Simulation summary

At the HSE06 on r2SCAN geometries level, an In atom (neighbours O at 2.13, 2.14, 2.15, 2.18, 2.31 and 2.31 Å; nearest metal In at 3.19 Å; 4.79 Å from the defect) at an O vacancy (charge +1; the missing O was bonded to 4 In; nearest metals In at 1.9 Å, In at 2.1 Å, In at 2.3 Å, In at 2.8 Å and Zn at 3.8 Å) in amorphous 3:1:1 indium-gallium-zinc oxide (remark: a learned potential made the glass; the structure isn't a minimum in HSE06; this form is never the stable one in HSE06) shows an atomic s spin population ρs in the PAW sphere of 0.002 electrons, a p-electron spin moment of the atom within its PAW sphere of 0.002 electrons and a d-orbital spin population in the atom's PAW sphere of 0.001 electrons.

According to optB88-vdW on rev-vdW-DF2 geometries, an ordered monolayer of the amine C8H19N (R-NH2 → RNH2*, R = octyl) on adsorbate-free Cu(100) surface (5.26 molecules per nm², 2 per cell) (remark: this kind of calculation missed its lab check; such changes were mostly too negative; noisy by about 0.05 eV) has a change in work function after coating (Δφ) of -2.76 eV.